Computed values

Calculations on substitutional Li in C (space group Fd-3m) (charge -2, spin 1/2, about C3v symmetry, nucleus: C with 3 C at 1.47 to 1.50 Å and 1 Li at 1.70 Å, 2.8 Å from the atom with the most spin, mean of 3 alike) with DD-PBE0 on HSE06 geometries yield an isotropic ¹³C hyperfine coupling constant of 19.9 MHz, a b(¹³C) (where A∥ = a + 2b) of 9.94 MHz and an atomic spin population (Voronoi partitioning) of 0.077 electrons.

Calculations on a substitutional Pt impurity at the Si site in 4H-SiC (space group P6_3mc) (4H polytype, charge +1, spin 1/2, on the hexagonal site of Si, about Cs symmetry, nucleus: C with 3 Si at 1.86 to 1.87 Å and 1 Pt at 2.07 Å, 2.07 Å from the atom with the most spin) with HSE06 yield an isotropic ¹³C hyperfine coupling constant of 45.0 MHz, a b(¹³C) (where A∥ = a + 2b) of 23.8 MHz, an atomic spin population (Voronoi partitioning) of 0.251 electrons, a s contribution to the site's PAW-sphere spin magnetisation of 0.010 electrons and a PAW-sphere p spin population of the atom of 0.129 electrons.